Relaxed structures from a DFT study of Ag substituting for Cu at the (112)[1-10] symmetric tilt grain boundary in θ-CuAl2

They can include metastable forms and reference structures, such as a clean host or a free molecule. Learned potentials proposed many of the starting structures, and made any amorphous part.

A periodic cell (AgAl92Cu45), relaxed in r2SCAN with the first 26 atoms held:
138
Lattice="8.4873 4.8752 0 0 9.7504 0 0 0 24.1337" pbc="T T T"
Cu 2.206 10.492 0.028
Al 5.259 6.214 0.235
Cu 5.397 8.657 0.212
Al 5.373 11.349 0.301
Al 1.018 3.475 0.866
Al 1.043 8.431 1.056
Cu 7.33 7.245 1.544
Cu 3.241 7.186 1.645
Cu 7.439 12.091 1.563
Cu 3.236 2.311 1.651
Al 3.938 4.649 1.85
Al 6.684 4.675 1.794
Al 3.839 9.618 1.832
Al 6.823 9.653 1.849
Cu 1.075 7.252 22.241
Cu 5.279 7.357 22.188
Al 4.603 9.841 22.171
Cu 5.276 12.266 22.185
Cu 1.073 2.346 22.286
Al 7.438 8.477 22.813
Al 7.352 13.242 23.09
Al 3.236 3.047 23.456
Al 3.141 7.976 23.458
Al 8.261 5.855 23.911
Al 8.46 10.733 23.936
Cu 2.489 5.522 24.067
Al 1.086 1.108 2.402
Al 1.131 5.88 2.389
Al 5.323 7.296 3.082
Al 5.345 12.127 3.072
Cu 7.453 6.042 3.735
Al 2.42 3.536 3.819
Cu 3.231 6.006 3.81
Al 2.439 8.406 3.821
Al 8.253 8.428 3.778
Cu 3.22 10.896 3.828
Cu 7.491 10.93 3.791
Al 8.258 13.328 3.76
Al 5.351 4.735 4.448
Al 5.351 9.612 4.457
Al 1.096 1.226 5.209
Al 1.115 6.096 5.213
Cu 7.474 4.845 5.828
Al 6.709 7.279 5.849
Al 3.998 2.381 5.885
Cu 3.228 4.813 5.895
Al 3.998 7.253 5.889
Cu 3.231 9.691 5.891
Cu 7.471 9.715 5.855
Al 6.702 12.162 5.851
Al 1.1 3.57 6.515
Al 1.108 8.442 6.507
Al 5.356 4.914 7.269
Al 5.351 9.775 7.29
Al 8.275 6.131 7.907
Cu 7.477 8.515 7.931
Al 8.278 11.013 7.908
Cu 7.489 13.397 7.918
Cu 3.225 3.624 7.977
Al 2.459 6.07 7.98
Cu 3.23 8.484 7.974
Al 2.451 10.95 7.959
Al 5.352 7.24 8.61
Al 5.363 12.135 8.56
Al 1.088 3.681 9.31
Al 1.105 8.704 9.291
Al 6.706 4.98 9.801
Al 6.752 9.866 9.835
Al 3.929 9.706 10.011
Cu 3.197 2.368 10.076
Al 3.899 4.794 10.08
Cu 3.21 7.275 10.108
Cu 7.423 7.36 10.142
Cu 7.437 12.288 10.176
Al 1.058 6.117 10.648
Al 1.144 1.386 11.011
Al 5.261 11.641 11.259
Al 5.348 6.692 11.387
Al 0.219 8.786 11.823
Al 0.001 3.877 11.854
Cu 6.274 4.248 12.048
Cu 5.953 9.189 12.036
Cu 3.061 5.963 12.236
Al 3.032 3.317 12.309
Al 3.208 8.407 12.298
Al 7.562 11.169 12.768
Al 7.441 6.229 13.126
Cu 1.033 2.555 13.638
Cu 1.149 7.407 13.618
Cu 5.259 7.464 13.721
Ag 5.25 12.263 13.678
Al 1.754 9.957 13.849
Al 1.637 4.999 13.906
Al 4.588 5.068 13.924
Al 4.454 9.884 14.023
Al 7.343 8.801 14.46
Al 7.442 13.566 14.471
Al 3.078 2.495 15.202
Al 3.16 7.343 15.164
Al 0.234 1.309 15.849
Cu 1.034 8.585 15.826
Cu 0.978 3.715 15.866
Cu 5.262 3.749 15.93
Al 0.23 6.209 15.863
Al 6.052 6.215 15.91
Cu 5.264 8.598 15.931
Al 6.071 11.067 15.98
Al 3.13 5.023 16.535
Al 3.13 9.882 16.562
Al 7.374 8.528 17.308
Al 7.389 13.401 17.295
Al 1.777 2.469 17.945
Cu 1.017 4.911 17.942
Al 1.774 7.347 17.942
Cu 1.008 9.782 17.924
Cu 5.254 4.934 17.99
Al 4.482 7.369 17.989
Cu 5.25 9.81 18.009
Al 4.478 12.25 17.988
Al 7.383 6.182 18.6
Al 7.385 11.057 18.614
Al 3.134 4.849 19.378
Al 3.126 9.725 19.375
Cu 1.004 1.23 20.02
Al 0.203 3.609 20.001
Cu 1.003 6.109 20.021
Al 0.216 8.495 20.006
Al 6.041 3.678 20.061
Cu 5.26 6.146 20.062
Al 6.032 8.561 20.078
Cu 5.259 11.012 20.083
Al 3.125 2.5 20.695
Al 3.131 7.385 20.689
Al 7.384 5.937 21.383
Al 7.395 10.926 21.409
Al 1.728 4.746 21.914
Al 1.753 9.654 21.929
Al 4.545 4.926 22.084

A periodic cell (AgAl92Cu45), relaxed in r2SCAN with the first 26 atoms held:
138
Lattice="8.4873 4.8752 0 0 9.7504 0 0 0 24.1337" pbc="T T T"
Cu 2.206 10.492 0.028
Al 5.259 6.214 0.235
Cu 5.397 8.657 0.212
Al 5.373 11.349 0.301
Al 1.018 3.475 0.866
Al 1.043 8.431 1.056
Cu 7.33 7.245 1.544
Cu 3.241 7.186 1.645
Cu 7.439 12.091 1.563
Cu 3.236 2.311 1.651
Al 3.938 4.649 1.85
Al 6.684 4.675 1.794
Al 3.839 9.618 1.832
Al 6.823 9.653 1.849
Cu 1.075 7.252 22.241
Cu 5.279 7.357 22.188
Al 4.603 9.841 22.171
Cu 5.276 12.266 22.185
Cu 1.073 2.346 22.286
Al 7.438 8.477 22.813
Al 7.352 13.242 23.09
Al 3.236 3.047 23.456
Al 3.141 7.976 23.458
Al 8.261 5.855 23.911
Al 8.46 10.733 23.936
Cu 2.489 5.522 24.067
Al 1.086 1.107 2.405
Al 1.13 5.884 2.39
Al 5.322 7.299 3.083
Al 5.344 12.132 3.072
Cu 7.451 6.045 3.737
Al 2.421 3.54 3.822
Cu 3.229 6.01 3.81
Al 2.435 8.411 3.822
Al 8.252 8.432 3.777
Cu 3.219 10.901 3.829
Cu 7.489 10.937 3.789
Al 8.255 13.334 3.765
Al 5.35 4.737 4.454
Al 5.347 9.619 4.455
Al 1.092 1.234 5.211
Al 1.114 6.109 5.215
Cu 7.473 4.853 5.839
Al 6.704 7.29 5.844
Cu 7.468 9.731 5.848
Al 4 2.389 5.891
Cu 3.227 4.822 5.896
Al 3.991 7.262 5.891
Cu 3.221 9.703 5.895
Al 6.704 12.174 5.862
Al 1.101 3.579 6.512
Al 1.098 8.448 6.517
Al 5.359 4.917 7.279
Al 5.341 9.799 7.281
Al 8.265 6.148 7.912
Cu 7.477 8.537 7.912
Al 8.277 11.031 7.916
Cu 7.477 13.412 7.945
Cu 3.229 3.636 7.981
Al 2.456 6.084 7.981
Cu 3.22 8.498 7.974
Al 2.441 10.969 7.974
Al 5.345 7.251 8.591
Al 5.357 12.144 8.607
Al 1.091 3.756 9.302
Al 1.096 8.667 9.303
Al 6.709 9.894 9.795
Al 6.766 4.989 9.869
Al 3.913 9.722 10
Cu 3.216 2.393 10.095
Al 3.914 4.822 10.059
Cu 3.217 7.279 10.107
Cu 7.396 7.411 10.106
Cu 7.412 12.283 10.217
Al 1.066 6.183 10.772
Al 1.094 1.388 10.86
Al 5.375 6.674 11.382
Al 5.243 11.575 11.38
Al 8.464 8.834 11.787
Al 0.231 8.81 11.852
Cu 5.967 9.134 11.98
Cu 6.276 4.112 12.095
Al 3.224 3.359 12.328
Cu 3.128 5.98 12.273
Al 3.249 8.415 12.288
Al 7.467 11.171 12.893
Al 7.327 6.108 13.256
Ag 1.065 2.458 13.525
Cu 1.154 7.375 13.6
Cu 5.242 7.45 13.711
Cu 5.255 12.309 13.727
Al 1.693 5 13.918
Al 4.651 5.016 13.937
Al 4.56 9.972 13.928
Al 1.856 9.83 13.95
Al 7.322 8.805 14.46
Al 7.407 13.442 14.509
Al 3.187 2.478 15.2
Al 3.17 7.321 15.163
Al 0.223 1.253 15.891
Cu 0.998 3.689 15.872
Cu 5.274 3.721 15.924
Al 0.235 6.165 15.865
Al 6.046 6.216 15.923
Cu 1.029 8.534 15.851
Cu 5.256 8.609 15.9
Al 6.059 11.083 15.915
Al 3.138 5 16.541
Al 3.139 9.865 16.558
Al 7.375 8.515 17.295
Al 7.389 13.382 17.319
Al 1.787 2.449 17.944
Cu 1.021 4.889 17.948
Al 1.782 7.322 17.948
Cu 1.018 9.758 17.937
Cu 5.257 4.926 17.987
Al 4.487 7.369 17.981
Cu 5.261 9.806 17.991
Al 4.487 12.241 17.988
Al 7.388 6.174 18.603
Al 7.389 11.038 18.608
Al 3.139 4.842 19.381
Al 3.135 9.719 19.374
Cu 1.007 1.223 20.023
Al 0.207 3.599 20.001
Cu 1.006 6.1 20.021
Al 0.22 8.484 20.014
Al 6.045 3.675 20.064
Cu 5.264 6.142 20.06
Al 6.035 8.558 20.072
Cu 5.264 11.005 20.077
Al 3.129 2.493 20.696
Al 3.132 7.379 20.689
Al 7.385 5.939 21.384
Al 7.397 10.925 21.407
Al 1.728 4.743 21.916
Al 1.756 9.653 21.929
Al 4.545 4.925 22.083

A periodic cell (AgAl92Cu45), relaxed in r2SCAN with the first 26 atoms held:
138
Lattice="8.4873 4.8752 0 0 9.7504 0 0 0 24.1337" pbc="T T T"
Cu 2.206 10.492 0.028
Al 5.259 6.214 0.235
Cu 5.397 8.657 0.212
Al 5.373 11.349 0.301
Al 1.018 3.475 0.866
Al 1.043 8.431 1.056
Cu 7.33 7.245 1.544
Cu 3.241 7.186 1.645
Cu 7.439 12.091 1.563
Cu 3.236 2.311 1.651
Al 3.938 4.649 1.85
Al 6.684 4.675 1.794
Al 3.839 9.618 1.832
Al 6.823 9.653 1.849
Cu 1.075 7.252 22.241
Cu 5.279 7.357 22.188
Al 4.603 9.841 22.171
Cu 5.276 12.266 22.185
Cu 1.073 2.346 22.286
Al 7.438 8.477 22.813
Al 7.352 13.242 23.09
Al 3.236 3.047 23.456
Al 3.141 7.976 23.458
Al 8.261 5.855 23.911
Al 8.46 10.733 23.936
Cu 2.489 5.522 24.067
Al 1.087 1.108 2.403
Al 1.129 5.882 2.39
Al 5.322 7.292 3.083
Al 5.344 12.127 3.072
Cu 7.452 6.038 3.736
Al 2.418 3.532 3.819
Cu 3.228 6.003 3.81
Al 2.437 8.402 3.82
Al 8.251 8.425 3.78
Cu 3.22 10.894 3.828
Cu 7.487 10.928 3.792
Al 8.256 13.326 3.764
Al 5.349 4.734 4.454
Al 5.35 9.609 4.457
Al 1.093 1.218 5.207
Al 1.11 6.095 5.215
Cu 7.469 4.841 5.835
Al 6.705 7.276 5.847
Al 3.998 2.377 5.89
Cu 3.223 4.809 5.89
Al 3.996 7.242 5.89
Cu 3.233 9.678 5.885
Cu 7.465 9.715 5.856
Al 6.7 12.166 5.856
Al 1.096 3.563 6.519
Al 1.099 8.439 6.521
Al 5.354 4.906 7.283
Al 5.346 9.77 7.298
Al 8.264 6.138 7.91
Cu 7.47 8.511 7.928
Al 2.431 10.921 7.906
Al 8.277 11.029 7.902
Cu 7.485 13.409 7.941
Cu 3.221 3.639 7.97
Al 2.445 6.073 7.981
Cu 3.215 8.466 7.972
Al 5.342 7.23 8.614
Al 5.392 12.125 8.577
Al 1.034 3.816 9.315
Al 1.099 8.718 9.334
Al 6.799 9.894 9.842
Al 6.751 4.994 9.862
Al 4.047 9.619 9.982
Al 3.893 4.854 10.081
Cu 3.178 7.274 10.128
Ag 3.148 2.32 10.165
Cu 7.389 7.407 10.158
Cu 7.402 12.296 10.199
Al 1.028 6.19 10.848
Al 0.972 1.389 11.121
Al 5.348 6.675 11.401
Al 5.313 11.543 11.44
Al 0.16 8.752 11.874
Al 8.485 8.78 11.886
Cu 5.978 9.107 11.991
Cu 6.205 4.162 12.085
Cu 3.109 5.983 12.311
Al 3.218 8.425 12.304
Al 3.163 3.324 12.464
Al 7.455 11.112 13.064
Al 7.409 6.182 13.199
Cu 1.034 2.54 13.643
Cu 1.143 7.389 13.621
Cu 5.235 7.454 13.724
Cu 5.255 12.327 13.755
Al 1.632 4.983 13.913
Al 1.79 9.955 13.865
Al 4.54 9.985 13.93
Al 4.643 5.034 13.958
Al 7.351 8.716 14.496
Al 7.39 13.516 14.501
Al 3.135 2.503 15.174
Al 3.157 7.337 15.165
Cu 1.034 8.59 15.821
Al 0.238 1.303 15.853
Cu 0.997 3.703 15.879
Cu 5.267 3.736 15.934
Al 0.239 6.201 15.871
Al 6.051 6.232 15.928
Cu 5.248 8.628 15.899
Al 6.061 11.094 15.911
Al 3.134 5.021 16.547
Al 3.133 9.895 16.539
Al 7.369 8.537 17.309
Al 7.393 13.406 17.307
Al 1.785 2.469 17.948
Cu 1.016 4.912 17.946
Al 1.777 7.351 17.94
Cu 1.014 9.785 17.923
Cu 5.256 4.94 17.991
Al 4.483 7.382 17.982
Cu 5.255 9.823 17.988
Al 4.483 12.254 17.988
Al 7.385 6.19 18.601
Al 7.386 11.062 18.608
Al 3.136 4.854 19.382
Al 3.13 9.728 19.366
Cu 1.005 1.234 20.02
Al 0.203 3.612 20.002
Cu 1.006 6.114 20.021
Al 0.219 8.498 20.006
Al 6.043 3.683 20.064
Cu 5.261 6.151 20.062
Al 6.03 8.566 20.072
Cu 5.262 11.013 20.076
Al 3.127 2.501 20.695
Al 3.132 7.391 20.69
Al 7.385 5.937 21.384
Al 7.397 10.925 21.407
Al 1.727 4.748 21.914
Al 1.759 9.656 21.925
Al 4.543 4.928 22.084

A periodic cell (AgAl92Cu45), relaxed in r2SCAN with the first 26 atoms held:
138
Lattice="8.4873 4.8752 0 0 9.7504 0 0 0 24.1337" pbc="T T T"
Cu 2.206 10.492 0.028
Al 5.259 6.214 0.235
Cu 5.397 8.657 0.212
Al 5.373 11.349 0.301
Al 1.018 3.475 0.866
Al 1.043 8.431 1.056
Cu 7.33 7.245 1.544
Cu 3.241 7.186 1.645
Cu 7.439 12.091 1.563
Cu 3.236 2.311 1.651
Al 3.938 4.649 1.85
Al 6.684 4.675 1.794
Al 3.839 9.618 1.832
Al 6.823 9.653 1.849
Cu 1.075 7.252 22.241
Cu 5.279 7.357 22.188
Al 4.603 9.841 22.171
Cu 5.276 12.266 22.185
Cu 1.073 2.346 22.286
Al 7.438 8.477 22.813
Al 7.352 13.242 23.09
Al 3.236 3.047 23.456
Al 3.141 7.976 23.458
Al 8.261 5.855 23.911
Al 8.46 10.733 23.936
Cu 2.489 5.522 24.067
Al 1.089 1.108 2.404
Al 1.132 5.88 2.389
Al 5.324 7.293 3.085
Al 5.347 12.127 3.072
Cu 7.456 6.04 3.736
Al 2.425 3.534 3.822
Cu 3.233 6.003 3.81
Al 2.441 8.405 3.822
Al 8.258 8.426 3.776
Cu 3.225 10.895 3.829
Cu 7.494 10.929 3.791
Al 8.259 13.327 3.762
Al 5.355 4.732 4.452
Al 5.357 9.612 4.458
Al 1.101 1.224 5.21
Al 1.121 6.093 5.216
Cu 7.481 4.841 5.833
Al 4.006 2.378 5.892
Cu 3.235 4.806 5.897
Al 4.004 7.249 5.884
Al 6.718 7.276 5.851
Cu 3.237 9.694 5.893
Cu 7.479 9.713 5.854
Al 6.709 12.159 5.857
Al 1.113 3.565 6.521
Al 1.111 8.442 6.508
Al 5.364 4.899 7.272
Al 5.362 9.782 7.29
Al 8.281 6.124 7.917
Cu 7.498 8.512 7.93
Al 8.296 11.014 7.906
Cu 7.49 13.392 7.928
Cu 3.237 3.618 7.99
Al 2.466 6.066 7.975
Cu 3.236 8.483 7.963
Al 2.46 10.946 7.977
Al 5.371 7.243 8.567
Al 5.368 12.126 8.606
Al 1.105 3.719 9.32
Al 1.112 8.667 9.295
Al 6.734 4.958 9.832
Al 6.775 9.882 9.812
Al 3.979 9.704 9.99
Cu 3.226 2.362 10.102
Al 3.885 4.782 10.093
Cu 3.21 7.269 10.083
Cu 7.448 7.365 10.151
Cu 7.431 12.276 10.191
Al 1.067 6.153 10.755
Al 1.164 1.341 10.921
Al 5.341 6.692 11.263
Al 5.268 11.617 11.373
Al 0.205 8.761 11.831
Al 0.029 3.906 11.857
Cu 5.997 9.21 11.97
Cu 6.244 4.171 12.094
Al 3.118 8.463 12.238
Cu 3.123 5.985 12.265
Al 3.093 3.267 12.353
Al 7.547 6.211 12.907
Al 7.473 11.173 12.949
Cu 1.04 2.568 13.645
Cu 1.15 7.403 13.62
Ag 5.229 7.397 13.677
Cu 5.259 12.321 13.717
Al 1.653 4.996 13.898
Al 1.756 9.976 13.862
Al 4.485 10.018 13.914
Al 4.537 4.93 13.975
Al 7.386 8.793 14.476
Al 7.375 13.587 14.466
Al 3.131 2.508 15.141
Al 3.099 7.335 15.268
Al 0.208 1.319 15.842
Cu 1.003 8.61 15.815
Cu 0.993 3.706 15.871
Cu 5.266 3.709 15.933
Al 0.235 6.213 15.856
Cu 5.243 8.646 15.916
Al 6.058 11.086 15.896
Al 6.043 6.189 15.968
Al 3.123 9.913 16.536
Al 3.128 4.992 16.559
Al 7.363 8.53 17.301
Al 7.386 13.401 17.298
Al 1.775 2.467 17.944
Cu 1.006 4.912 17.94
Al 1.761 7.356 17.942
Cu 1.005 9.789 17.922
Cu 5.244 4.925 17.999
Al 4.476 7.378 17.986
Cu 5.251 9.822 17.995
Al 4.475 12.243 17.988
Al 7.377 6.185 18.604
Al 7.381 11.059 18.605
Al 3.128 4.848 19.386
Al 3.122 9.73 19.363
Cu 0.999 1.232 20.021
Al 0.2 3.611 19.999
Cu 1.002 6.111 20.019
Al 0.212 8.498 20.007
Al 6.038 3.678 20.064
Cu 5.255 6.148 20.064
Al 6.028 8.563 20.072
Cu 5.257 11.01 20.078
Al 3.124 2.498 20.695
Al 3.128 7.391 20.688
Al 7.38 5.938 21.385
Al 7.394 10.927 21.405
Al 1.722 4.746 21.916
Al 1.757 9.655 21.925
Al 4.541 4.927 22.085

A slab (AgAl92Cu45), relaxed in r2SCAN with the first 26 atoms held:
138
Lattice="8.4873 4.8752 0 0 9.7504 0 0 0 36.73" pbc="T T F"
Al 4.653 9.861 16.33
Cu 5.326 12.283 16.344
Cu 1.134 2.365 16.442
Cu 1.128 7.278 16.404
Cu 5.34 7.372 16.353
Al 7.498 8.501 16.944
Al 7.402 13.268 17.236
Al 3.289 3.054 17.622
Al 3.202 7.982 17.62
Al 0.022 5.878 18.091
Al 8.321 5.877 18.073
Cu 2.542 5.522 18.235
Cu 2.274 10.495 18.33
Al 5.314 6.227 18.544
Cu 5.461 8.673 18.502
Al 5.428 11.358 18.605
Al 1.071 3.484 19.176
Al 1.094 8.432 19.334
Cu 7.394 7.242 19.864
Cu 7.496 12.094 19.878
Cu 3.29 2.313 19.969
Cu 3.291 7.186 19.957
Al 6.75 4.679 20.083
Al 3.899 9.619 20.14
Al 6.899 9.654 20.135
Al 3.986 4.658 20.159
Al 3.207 8.437 6.47
Ag 3.201 5.97 6.651
Al 3.199 3.295 6.886
Al 7.535 6.218 7.549
Al 7.341 11.09 7.545
Al 1.148 4.936 7.679
Al 5.235 4.943 7.71
Cu 1.131 7.441 7.772
Cu 5.271 7.449 7.785
Cu 1.124 2.521 7.931
Cu 5.274 12.277 7.943
Al 1.757 9.947 7.976
Al 4.634 9.951 7.997
Al 7.391 8.642 8.598
Al 7.489 13.513 8.591
Al 3.203 7.373 9.291
Al 3.203 2.416 9.47
Cu 1.102 3.786 10.005
Cu 5.302 3.792 10.026
Al 0.364 6.216 10.012
Al 6.033 6.233 10.035
Cu 1.071 8.607 10.003
Cu 5.322 8.619 10.034
Al 0.297 1.343 10.069
Al 6.102 11.105 10.088
Al 3.199 5.081 10.688
Al 3.194 9.824 10.703
Al 7.441 8.578 11.43
Al 7.437 13.451 11.43
Al 1.839 2.51 12.095
Cu 1.073 4.945 12.106
Cu 5.317 4.96 12.134
Al 1.84 7.387 12.091
Al 4.541 7.402 12.116
Cu 1.064 9.818 12.101
Cu 5.322 9.838 12.143
Al 4.556 12.281 12.12
Al 7.438 6.226 12.746
Al 7.441 11.099 12.752
Al 3.195 4.883 13.523
Al 3.191 9.729 13.516
Cu 1.066 1.265 14.18
Al 0.257 3.643 14.151
Al 6.096 3.705 14.212
Cu 1.057 6.144 14.178
Cu 5.324 6.171 14.216
Al 0.27 8.525 14.162
Al 6.086 8.585 14.225
Cu 5.315 11.035 14.229
Al 3.188 2.525 14.85
Al 3.192 7.404 14.86
Al 7.443 5.954 15.543
Al 7.45 10.954 15.56
Al 1.782 4.774 16.071
Al 1.815 9.68 16.085
Al 4.6 4.947 16.245
Al 1.144 1.103 20.707
Al 1.186 5.895 20.693
Al 5.377 7.289 21.394
Al 5.403 12.125 21.386
Cu 7.51 6.038 22.042
Al 2.466 3.541 22.136
Cu 3.276 6.015 22.137
Al 2.489 8.416 22.136
Al 8.302 8.424 22.087
Cu 7.551 10.93 22.091
Al 8.313 13.327 22.069
Cu 3.271 10.902 22.158
Al 5.395 4.734 22.74
Al 5.398 9.606 22.74
Al 1.136 1.229 23.54
Al 1.155 6.108 23.551
Cu 7.524 4.835 24.132
Al 6.741 7.262 24.149
Cu 7.527 9.706 24.149
Cu 3.245 4.811 24.217
Cu 3.245 9.69 24.222
Al 6.742 12.141 24.15
Al 4.003 2.393 24.257
Al 4.002 7.267 24.252
Al 1.146 3.569 24.908
Al 1.148 8.449 24.907
Al 5.36 4.918 25.488
Al 5.36 9.793 25.486
Al 8.35 6.106 26.234
Cu 7.503 8.46 26.218
Al 8.347 10.981 26.244
Cu 7.505 13.34 26.21
Cu 3.23 3.637 26.36
Al 2.529 6.093 26.351
Cu 3.234 8.513 26.361
Al 2.533 10.967 26.356
Al 5.309 7.291 26.991
Al 5.31 12.173 26.991
Al 1.042 3.643 27.782
Al 6.482 5.003 27.849
Al 1.041 8.518 27.777
Al 6.468 9.877 27.849
Cu 7.358 7.357 28.54
Cu 7.358 12.228 28.536
Cu 3.26 2.388 28.596
Al 3.437 4.828 28.609
Cu 3.259 7.263 28.593
Al 3.43 9.701 28.62
Al 1.005 1.218 28.953
Al 1.009 6.094 28.954
Cu 5.366 3.725 29.607
Cu 5.363 8.601 29.613
Al 5.342 6.229 29.932
Al 5.338 11.106 29.938
Al 7.641 4.583 30.192
Al 7.636 9.474 30.192

A slab (AgAl92Cu45), relaxed in r2SCAN with the first 26 atoms held:
138
Lattice="8.4873 4.8752 0 0 9.7504 0 0 0 36.73" pbc="T T F"
Al 4.653 9.861 16.33
Cu 5.326 12.283 16.344
Cu 1.134 2.365 16.442
Cu 1.128 7.278 16.404
Cu 5.34 7.372 16.353
Al 7.498 8.501 16.944
Al 7.402 13.268 17.236
Al 3.289 3.054 17.622
Al 3.202 7.982 17.62
Al 0.022 5.878 18.091
Al 8.321 5.877 18.073
Cu 2.542 5.522 18.235
Cu 2.274 10.495 18.33
Al 5.314 6.227 18.544
Cu 5.461 8.673 18.502
Al 5.428 11.358 18.605
Al 1.071 3.484 19.176
Al 1.094 8.432 19.334
Cu 7.394 7.242 19.864
Cu 7.496 12.094 19.878
Cu 3.29 2.313 19.969
Cu 3.291 7.186 19.957
Al 6.75 4.679 20.083
Al 3.899 9.619 20.14
Al 6.899 9.654 20.135
Al 3.986 4.658 20.159
Al 3.207 8.316 6.542
Al 3.201 3.481 6.977
Cu 3.2 6.043 7.178
Al 7.556 6.231 7.542
Al 7.325 11.103 7.54
Al 1.129 4.963 7.66
Al 5.26 4.969 7.691
Cu 1.134 7.436 7.792
Cu 5.271 7.443 7.806
Cu 1.138 2.539 7.92
Cu 5.265 12.295 7.933
Al 1.752 9.946 7.956
Al 4.642 9.95 7.977
Al 7.392 8.649 8.604
Al 7.493 13.52 8.595
Al 3.204 7.394 9.349
Al 3.205 2.4 9.471
Cu 1.094 3.79 10.005
Cu 5.313 3.796 10.025
Al 0.335 6.222 10.023
Al 6.065 6.238 10.046
Cu 1.069 8.616 10.01
Cu 5.326 8.626 10.041
Al 0.317 1.348 10.063
Al 6.086 11.11 10.082
Al 3.201 5.057 10.683
Al 3.195 9.832 10.71
Al 7.441 8.579 11.436
Al 7.439 13.454 11.435
Al 1.839 2.514 12.097
Cu 1.075 4.947 12.103
Cu 5.318 4.962 12.131
Al 1.842 7.39 12.089
Al 4.542 7.404 12.113
Cu 1.066 9.822 12.105
Cu 5.322 9.841 12.147
Al 4.559 12.285 12.12
Al 7.441 6.228 12.747
Al 7.441 11.101 12.752
Al 3.196 4.885 13.523
Al 3.191 9.728 13.518
Cu 1.067 1.269 14.181
Al 0.256 3.646 14.151
Al 6.099 3.706 14.211
Cu 1.059 6.145 14.175
Cu 5.325 6.173 14.213
Al 0.272 8.528 14.164
Al 6.086 8.587 14.227
Cu 5.315 11.038 14.23
Al 3.188 2.527 14.851
Al 3.193 7.406 14.862
Al 7.443 5.952 15.543
Al 7.452 10.952 15.559
Al 1.782 4.774 16.07
Al 1.817 9.681 16.084
Al 4.599 4.947 16.241
Al 1.141 1.103 20.709
Al 1.182 5.896 20.694
Al 5.377 7.291 21.393
Al 5.403 12.121 21.386
Cu 7.508 6.04 22.046
Al 2.459 3.541 22.129
Cu 3.273 6.019 22.131
Al 2.484 8.419 22.133
Al 8.296 8.425 22.096
Cu 7.548 10.927 22.096
Al 8.311 13.326 22.072
Cu 3.27 10.902 22.159
Al 5.397 4.734 22.723
Al 5.399 9.604 22.745
Al 1.133 1.229 23.543
Al 1.149 6.109 23.556
Cu 7.525 4.828 24.137
Al 4.014 2.397 24.244
Cu 3.239 4.811 24.201
Al 4.004 7.268 24.237
Al 6.748 7.262 24.172
Cu 3.246 9.692 24.219
Cu 7.525 9.705 24.163
Al 6.753 12.138 24.166
Al 1.138 3.568 24.911
Al 1.135 8.445 24.913
Al 5.359 4.923 25.447
Al 5.365 9.786 25.502
Cu 7.498 13.348 26.245
Cu 3.247 3.65 26.342
Al 2.503 6.098 26.332
Al 8.331 6.078 26.251
Cu 3.221 8.509 26.343
Cu 7.497 8.466 26.254
Al 2.522 10.981 26.329
Al 8.312 10.971 26.276
Al 5.287 7.294 26.945
Al 5.315 12.162 26.958
Al 1.099 3.655 27.742
Al 6.329 4.983 27.83
Al 1.042 8.499 27.789
Al 6.423 9.882 27.906
Al 3.476 9.696 28.55
Cu 3.284 2.397 28.57
Al 3.413 4.837 28.605
Cu 3.249 7.268 28.585
Cu 7.327 12.223 28.584
Ag 7.395 7.368 28.795
Al 1.125 1.182 28.934
Al 1.002 6.087 28.97
Cu 5.325 3.754 29.655
Cu 5.293 8.653 29.74
Al 5.213 6.232 30.007
Al 5.226 11.152 29.982
Al 7.617 4.638 30.116
Al 7.516 9.774 30.328
